SiO2 on Si(001) under 1.5% biaxial compression, Si vacancy (charge +1; spin moment 1 μB; 2.1 Å into the Si from the interface; nearest its centre are Si at 1.3 Å, Si at 2.0 Å and O at 2.2 Å) in a stack
functional: PBEsol on HSE06 geometries
remark: atoms' shifts narrowly missed their lab check; one small model of the interface
initial-state Si 2p XPS shift produced by the defect at a single atomic site 3.5 Å from its center: 0.45 eV
initial-state Si 2p XPS shift produced by the defect at a single atomic site 3.6 Å from its center: 0.46 eV
initial-state Si 2p XPS shift produced by the defect at a single atomic site 3.7 Å from its center: 0.29 eV
initial-state Si 2p XPS shift produced by the defect at a single atomic site 3.8 Å from its center: 0.21 eV
initial-state Si 2p XPS shift produced by the defect at a single atomic site 3.9 Å from its center: 0.32 eV
initial-state O 1s XPS shift produced by the defect at a single atomic site 4.0 Å from its center: 0.21 eV

SiO2/Si0.75Ge0.25(001) strained to Si, interstitial H (charge -1; 4.5 Å into the amorphous SiO2 from the interface; nearest its centre are H at 0.0 Å, Si at 1.5 Å and O at 2.3 Å) in a stack
functional: PBEsol on HSE06 geometries
remark: atoms' shifts narrowly missed their lab check; one small model of the interface; the alloy is an ordered stand-in
initial-state Si 2p XPS shift produced by the defect at a single atomic site 1.5 Å from its center: -1.76 eV
average initial-state O 1s BE shift due to the defect for 2 atoms 2.3 Å from its center: -2.21 eV
initial-state O 1s core-electron binding energy shift (ΔCEBE) induced by the defect on one atom lying 2.8 Å from its centre, the lower in value of 2 classes at that radius: -1.56 eV
defect-induced initial-state O 1s binding-energy shift for one atom 2.8 Å from the defect center (higher-valued of 2 site types at that distance): -1.38 eV
initial-state Si 2p XPS shift produced by the defect at a single atomic site 2.9 Å from its center: -1.23 eV
initial-state O 1s XPS shift produced by the defect at a single atomic site 3.0 Å from its center: -0.72 eV

ZrO2/SiO2 bilayer on (001) silicon, Si dangling bond (backed by three Si) (charge -1; 0.2 Å into the Si from the Si/SiO2 interface at the channel's upper face; nearest its centre are Si at 0.0 Å, Si at 2.4 Å and Si at 2.4 Å) in a stack
functional: PBEsol on HSE06 geometries
remark: atoms' shifts narrowly missed their lab check; one small model of the interface
average initial-state Si 2p BE shift due to the defect for 2 atoms 3.9 Å from its center: -0.33 eV
average initial-state Si 2p BE shift due to the defect for 2 atoms 4.0 Å from its center: -0.32 eV
initial-state O 1s XPS shift produced by the defect at a single atomic site 4.0 Å from its center: -0.30 eV
initial-state O 1s XPS shift produced by the defect at a single atomic site 4.1 Å from its center: -0.16 eV
initial-state O 1s XPS shift produced by the defect at a single atomic site 4.2 Å from its center: -0.29 eV
average initial-state Si 2p BE shift due to the defect for 2 atoms 4.2 Å from its center: -0.27 eV

Si4O5N2 on Si(001), regular Si-Si bond with added 2 H (charge +2; 0.6 Å into the Si from the interface; nearest its centre are H at 0.7 Å, Si at 1.3 Å and O at 2.2 Å) in a stack
functional: PBEsol on HSE06 geometries
remark: atoms' shifts narrowly missed their lab check; one small model of the interface
initial-state Si 2p XPS shift produced by the defect at a single atomic site 3.3 Å from its center: 0.75 eV
initial-state Si 2p binding-energy shift caused by the defect (one atom 3.4 Å from the defect's centre, the 4th highest in value of 4 sorts there): 0.66 eV
defect-induced ΔEB(Si 2p) (initial state, one atom 3.4 Å from the defect center, 3rd highest of 4 distinct values there): 0.83 eV
initial-state Si 2p BE shift due to the defect for the atom with the 2nd highest of 4 distinct values 3.4 Å from its center: 1.13 eV
defect-induced ΔEB(Si 2p) (initial state, one atom 3.4 Å from the defect center, highest of 4 distinct values there): 1.21 eV
initial-state N 1s XPS shift produced by the defect at a single atomic site 3.4 Å from its center: 2.52 eV

a-SiO2 between two TiN(001) contacts (1.7 extra O/nm²), N on O's site (1.9 Å into the amorphous SiO2 from the electrode's outer plane; nearest its centre are N at 0.0 Å, Si at 1.6 Å and Si at 1.7 Å) in a stack
functional: PBEsol on r2SCAN geometries
remark: atoms' shifts narrowly missed their lab check; one small model of the interface
initial-state Si 2p XPS shift produced by the defect at a single atomic site 3.2 Å from its center: -0.14 eV

SiO2 with an underlying Si3N4 layer, interstitial O (charge +1; spin moment 1 μB; 2.9 Å into the amorphous Si3N4 from the interface; nearest its centre are O at 0.0 Å, Si at 1.6 Å and Si at 1.6 Å) in a stack
functional: PBEsol on HSE06 geometries
remark: atoms' shifts narrowly missed their lab check; one small model of the interface; atoms move off their sites
defect-induced initial-state Si 2p binding-energy shift for one atom 3.4 Å from the defect center (higher-valued of 2 site types at that distance): 0.34 eV
initial-state O 1s XPS shift produced by the defect at a single atomic site 3.4 Å from its center: 0.34 eV
initial-state Si 2p XPS shift produced by the defect at a single atomic site 3.5 Å from its center: 0.61 eV

amorphous SiO2 on amorphous InGaZnO4, interstitial H (charge +1; 0.6 Å into the amorphous SiO2 from the interface; nearest its centre are H at 0.0 Å, O at 1.0 Å and O at 2.0 Å) in a stack
functional: PBEsol on HSE06 geometries
remark: atoms' shifts narrowly missed their lab check; one small model of the interface
initial-state Si 2p XPS shift produced by the defect at a single atomic site 2.8 Å from its center: 0.54 eV
initial-state Si 2p XPS shift produced by the defect at a single atomic site 3.2 Å from its center: 0.48 eV
initial-state O 1s XPS shift produced by the defect at a single atomic site 3.3 Å from its center: -0.07 eV
initial-state O 1s core-electron binding energy shift (ΔCEBE) induced by the defect on one atom lying 3.4 Å from its centre, the lower in value of 2 classes at that radius: 0.37 eV
defect-induced initial-state O 1s binding-energy shift for one atom 3.4 Å from the defect center (higher-valued of 2 site types at that distance): 0.48 eV
initial-state O 1s core-electron binding energy shift (ΔCEBE) induced by the defect on one atom lying 3.5 Å from its centre, the lower in value of 2 classes at that radius: 0.31 eV